First-principles data

dititanium nitride (Ti<sub>2</sub>N) (P4<sub>2</sub>/mnm, no. 136), vacancy-mediated Ga diffusion, on Ti's site, paired with a vacancy of Ti | RPBE on r2SCAN geometries (remark: the same calculation in r2SCAN missed its lab check) | diffusion activation energy at constant vacancy concentration 1.76 eV
RuAl (Pm-3m), Be migration by the vacancy mechanism, on Ru's site, paired with a vacancy of Ru | PBEsol on r2SCAN geometries (remark: the same calculation in r2SCAN missed its lab check; an upper bound) | diffusion activation energy at constant vacancy concentration 2.18 eV
nickel monoaluminide (NiAl) (Pm-3m, no. 221), vacancy-mediated Cr diffusion, on Al's site, paired with a vacancy of Al | PBEsol on r2SCAN geometries (remark: the same calculation in r2SCAN missed its lab check) | diffusion activation energy at constant vacancy concentration 2.35 eV